DFT results

bare TiN(100) compared with a-Si3N4 terminated by 4.3 NH2 and 4.3 NH groups per nm², initial uptake of RuO4 after the inhibitor 1,3-dimethylimidazol-2-ylidene (100 Pa; a full layer wherever it stays), under 10 Pa of precursor by transition-state theory on rev-vdW-DF2//r2SCAN+rVV10 (no better than guessing on published processes) (remark: this method missed its lab check on sticking probabilities; first steps on ideal surfaces, not a film's selectivity; one patch of a glass that a learned potential made; the limits are for a further step that takes 1 s or no time; the slab has a lower form; this approach missed its lab check on selectivity; uptake on TiN(100) is rough) => lower limit of lg(r_TiN(100)/r_Si3N4) at 350 °C 7.8, upper limit of the base-10 logarithm of the uptake rate on TiN(100) relative to Si3N4 at 350 °C 10.1